the reaction Ru(cymene)(tmm)* → Ru(cymene)* + tmm* on Ru(0001) precovered with 7.5 CO per nm² (1.59 nm² cell, cymene: p-cymene, tmm: trimethylenemethane) was studied in harmonic transition-state theory on optB88-vdW//rev-vdW-DF2 (remark: the same calculation in rev-vdW-DF2 missed its lab check on clean surfaces' barriers; the path may rise further; only an estimate, as no saddle converged; may be too fast, as any rise to the separated fragments isn't counted), where its log10(kf/s⁻¹) at 200 °C equals 0.6, its log10(kf/s⁻¹) at 300 °C equals 2.6 and its log10(kf/s⁻¹) at 400 °C equals 4.0.
Within harmonic transition-state theory on rev-vdW-DF2, adsorbed CH3OH splitting into adsorbed CH3 and OH on Rh(111) predosed with 1.9 (Cp) per nm² (simulation cell of 1.57 nm² in the surface plane) (remark: this method missed its lab check on clean surfaces' barriers; a lower path, on which other bonds change too, may exist) is found to have a log10(kf/s⁻¹) at 200 °C of -8.4, a log10(kf/s⁻¹) at 300 °C of -4.8, a log10(kf/s⁻¹) at 400 °C of -2.3, a log10 kb (s⁻¹ per site, unit coverages) at 300 °C of -6.1 and a log10 of the reactive sticking coefficient at 300 °C, neglecting site blocking by the layer of -15.6.
the reaction Ir(C2H4)2(acac)* → Ir(C2H4)(acac)* + C2H4* on Ir(211) precovered with 5.5 H per nm² (1.82 nm² cell, acac: acetylacetonate) was studied in harmonic transition-state theory on rev-vdW-DF2 (remark: this method missed its lab check on clean surfaces' barriers; DFT didn't follow the whole path; may be too fast, as any rise to the separated fragments isn't counted), where its log10(kf/s⁻¹) at 200 °C equals 11.5, its log10(kf/s⁻¹) at 300 °C equals 11.7, its log10(kf/s⁻¹) at 400 °C equals 11.9 and its log10 of the reactive sticking coefficient at 300 °C, neglecting site blocking by the layer equals 0.0.
Within harmonic transition-state theory on optB88-vdW//rev-vdW-DF2, dissociation of adsorbed C2H4 into 2 adsorbed CH2 on the Co/Si-terminated CoSi2(110) surface (remark: the same calculation in rev-vdW-DF2 missed its lab check on barriers) is found to have a log10(kf/s⁻¹) at 200 °C of -1.4, a log10(kf/s⁻¹) at 300 °C of 1.2, a log10(kf/s⁻¹) at 400 °C of 3.0, a log10 kb (s⁻¹ per site, unit coverages) at 300 °C of -0.6 and a log10 of the probability of reaction per surface impingement from the gas at 300 °C of -3.4.
Within harmonic transition-state theory on rev-vdW-DF2, AlI3(ads) → AlI2(ads) + I(ads) on Al/Cu-terminated η2-CuAl(001) in the b < c < a axis setting (remark: this method missed its lab check on barriers) is found to have a log10(kf/s⁻¹) at 200 °C of 11.2, a log10(kf/s⁻¹) at 300 °C of 11.5, a log10(kf/s⁻¹) at 400 °C of 11.7, a log10 kb (s⁻¹ per site, unit coverages) at 300 °C of 10.5 and a log10 of the probability of reaction per surface impingement from the gas at 300 °C of 0.0.
the reaction NH3* + I* → NH2* + HI* on Mo(111) was studied in harmonic transition-state theory on r²SCAN+rVV10//rev-vdW-DF2 (remark: the same calculation in rev-vdW-DF2 missed its lab check on barriers; the barrier may be too low, as DFT didn't follow the whole path; the saddle is mainly another motion than the bond's breaking), where its log10 of the forward rate constant in site⁻¹ s⁻¹ at 200 °C and unit coverages equals -12.8, its log10 of the forward rate constant in site⁻¹ s⁻¹ at 300 °C and unit coverages equals -8.2, its log10 of the forward rate constant in site⁻¹ s⁻¹ at 400 °C and unit coverages equals -5.0 and its log10 kb (s⁻¹ per site, unit coverages) at 300 °C equals 7.4.
Within harmonic transition-state theory on optB88-vdW//rev-vdW-DF2, the reaction Al(Me-amd)Cl* → AlCl* + Me-amd* on Al-terminated Ni2Al3(10-11) (Me-amd: N,N'-dimethylacetamidinate) (remark: the same calculation in rev-vdW-DF2 missed its lab check on barriers) is found to have a log10(kf/s⁻¹) at 200 °C of 4.9, a log10(kf/s⁻¹) at 300 °C of 6.5, a log10(kf/s⁻¹) at 400 °C of 7.6 and a log10 kb (s⁻¹ per site, unit coverages) at 300 °C of 6.2.
Within harmonic transition-state theory on RPBE//rev-vdW-DF2, decomposition of Al(CH3O)(CH3)2* to Al(CH3O)(CH3)* + CH3* on D0₂₃-structured (I4/mmm) ZrAl3(110) with Al termination (remark: no saddle, as the path falls straight to the products) is found to have a log10(kf/s⁻¹) at 200 °C of 13.0, a log10(kf/s⁻¹) at 300 °C of 13.1, a log10(kf/s⁻¹) at 400 °C of 13.1, a log10 kb (s⁻¹ per site, unit coverages) at 300 °C of 9.7 and a log10 of the probability of reaction per surface impingement from the gas at 300 °C of 0.0.
the Ni(CH2CHCH2)* + H* → Ni* + CH3CHCH2* step on the Al-terminated (100) facet of NiAl was studied in harmonic transition-state theory on rev-vdW-DF2 (remark: this method missed its lab check on barriers; a lower minimum lies just before the saddle), where its log10 of the forward rate constant in site⁻¹ s⁻¹ at 200 °C and unit coverages equals -1.2, its log10 of the forward rate constant in site⁻¹ s⁻¹ at 300 °C and unit coverages equals 1.3 and its log10 of the forward rate constant in site⁻¹ s⁻¹ at 400 °C and unit coverages equals 3.1.
the elementary step SiClI2* + * → SiI2* + Cl* on Mo5Si3(110) with Si termination was studied in harmonic transition-state theory on RPBE//rev-vdW-DF2, where its log10(kf/s⁻¹) at 200 °C equals 12.1, its log10(kf/s⁻¹) at 300 °C equals 12.2, its log10(kf/s⁻¹) at 400 °C equals 12.2 and its log10 kb (s⁻¹ per site, unit coverages) at 300 °C equals 2.9.
Within harmonic transition-state theory on optB88-vdW//rev-vdW-DF2, the reaction Al(N(CH3)2)3* → Al(N(CH3)2)2* + N(CH3)2* on Al-terminated RuAl(100) precovered with 1.9 (EtCp) per nm² (simulation cell of 1.61 nm² in the surface plane) (remark: the same calculation in rev-vdW-DF2 missed its lab check on clean surfaces' barriers; the layer rearranges into a higher form than its reference, and a lower one may exist; the layer has a lower arrangement that the search missed; the search may have missed a lower arrangement of the layer; may be too fast, as any rise to the separated fragments isn't counted) is found to have a log10(kf/s⁻¹) at 200 °C of 4.7, a log10(kf/s⁻¹) at 300 °C of 6.2 and a log10(kf/s⁻¹) at 400 °C of 7.3.